GeSi5 [I-4m2], at 1 GPa; DFT-LDA; volume per atom: 19.9 Å^3/atom
H2Lu2SeTe [#187], superlattice with 1/1 periodicity; r2SCAN+D4; ΔE_f: -1.41 eV/atom